Calculated properties

formula	symmetry	case	method	remark	result
LiPdH	P2_13	-	r2SCAN	-	average volume per atom 10.0 Å^3/atom
RbVMoO6	P1	-	r2SCAN, of the electrons alone, at long wavelengths	-	optical index n 2.175; birefringence 0.198
SiAsCl	Pmn2_1	-	r2SCAN+rVV10	without LO-TO splitting	highest-frequency Γ mode without LO–TO splitting 578 cm⁻¹
MgPtI6	P-31m	-	optB86b-vdW	-	net magnetic moment μ 0.00 μB/atom
YPtI	R-3m	-	r2SCAN+rVV10	-	effective hole mass mh* along the direction of largest mass 40.11 m_0; splitting between the top two valence bands at the VBM 0.56 eV; closest approach in energy of the next band to the lowest conduction band in the vicinity of the CBM 1.25 eV; smallest energy separation to the next band among states near the valence band maximum 0.00 eV; splitting between the spin-up and spin-down conduction band minima 0.00 eV; absolute VBM offset between spin channels 0.00 eV
RaMgBiSb	P4/nmm	-	r2SCAN+rVV10	-	average volume per atom 34.9 Å^3/atom
Li2CaGeO4	I-42m	gap: G0W0	the Bethe-Salpeter equation (on r2SCAN's bands)	-	BSE binding energy of the lowest singlet exciton 0.669 eV; E(first bright exciton) − E(S1) 0.000 meV; energy spacing from the lowest singlet exciton (S1) to the first nondark one 0.000 meV; total oscillator strength per unit volume of the lowest-energy bright exciton 3.28 per nm³; oscillator strength of the first bright exciton along its strongest polarization direction 9.8 per nm³; singlet–triplet energy gap ΔEST 354.6 meV
CaLa3Zn4Te2	R-3m	-	r2SCAN	-	spin polarization of the current (negative for minority spin) 10 %; ωp,min over all directions 0.99 eV; maximum plasma frequency over all directions 1.87 eV; electron mean free path–resistivity product λρ_0 60.3 10⁻¹⁶ Ω m²; best-axis resistivity scaling figure of merit ρ0 × λ 47.6 10⁻¹⁶ Ω m²; resistivity times electron mean free path along the axis where the product is largest 129.1 10⁻¹⁶ Ω m²